{"compound": "(001)-oriented cubic LaFeF6 surface", "space_group": "Fm-3m", "system": "8.5 Å slab", "method": "HSE12", "conduction band minimum below the vacuum level [eV]": 4.6}
{"compound": "Bi3SbS6", "system": "(110) surface slab, thickness: approx. 8 Å, indexing: ordered cell, substitution: O for outermost S", "method": "HSEsol", "conduction band minimum below the vacuum level [eV]": 3.7}
{"compound": "(010)-oriented monoclinic ordered Ga0.5Al0.5P0.5Sb0.5 surface", "space_group": "Cm", "system": "6.1 Å slab", "method": "DFT-r2SCAN", "conduction band minimum below the vacuum level [eV]": 4.5}
{"compound": "Ge3Si2", "space_group": "I41/amd", "system": "(001) surface, 13.9 Å film, hydrogen-capped", "method": "DFT-PBEsol", "conduction band minimum below the vacuum level [eV]": 3.9}
{"compound": "(100)-oriented orthorhombic NaIO3 surface", "space_group": "Pnma", "system": "12.8 Å slab", "method": "DFT-HSE06", "conduction band minimum below the vacuum level [eV]": 2.9}
{"compound": "(100)-oriented orthorhombic Hg2ZnO3 surface", "space_group": "Cmc2_1", "system": "10.5 Å slab", "method": "DFT-r2SCAN", "conduction band minimum below the vacuum level [eV]": 4.7}
{"compound": "(11-20)-oriented rhombohedral Cs2K2HgSb2 surface", "space_group": "R-3m", "system": "12.2 Å slab", "method": "DFT-r2SCAN", "conduction band minimum below the vacuum level [eV]": 1.8}
{"compound": "(010)-oriented monoclinic LaCO surface", "space_group": "C2/m", "system": "4.0 Å slab", "method": "DFT-PBEsol", "conduction band minimum below the vacuum level [eV]": 1.5}
{"compound": "CdHfF6", "system": "(001) surface slab, ≈8 Å thick, F → H substitution at the outermost F sites", "method": "DFT-PBEsol", "conduction band minimum below the vacuum level [eV]": 4.5}
{"compound": "CeSiO4", "space_group": "I41/amd", "system": "(110) surface, 9.9 Å film", "method": "DFT-r2SCAN", "conduction band minimum below the vacuum level [eV]": 5.9}
{"compound": "(010)-oriented orthorhombic Hg3SeTe2 surface", "space_group": "Imm2", "system": "6.8 Å slab", "method": "DFT-HSE06", "conduction band minimum below the vacuum level [eV]": 4.0}
{"compound": "(001)-oriented monoclinic MgFeF4 surface", "space_group": "C2/c", "system": "7.1 Å slab", "method": "DFT-PBEsol", "conduction band minimum below the vacuum level [eV]": 4.4}
{"compound": "(11-20)-oriented rhombohedral BaZrP2 surface", "space_group": "R-3m", "system": "3.9 Å slab", "method": "DFT-HSE06", "conduction band minimum below the vacuum level [eV]": 2.5}
{"compound": "monoclinic InSb3S6", "space_group": "P2_1/m", "system": "two-dimensional (2D) nanosheet, 2L", "method": "MS0", "remark": "doubtful: the cells may differ in a second way, such as a distortion that only some of them made, so their differences needn't come from the stated change", "conduction band minimum below the vacuum level [eV]": 4.5}
{"compound": "(100)-oriented monoclinic Pb3Sn2Se2Te3 surface", "space_group": "C2/m", "system": "12.8 Å slab", "method": "DFT (LDA)", "conduction band minimum below the vacuum level [eV]": 4.2}
{"compound": "(110)-oriented cubic Na2LiCoH6 surface", "space_group": "Fm-3m", "system": "9.9 Å slab", "method": "DFT-HSE06", "conduction band minimum below the vacuum level [eV]": 2.1}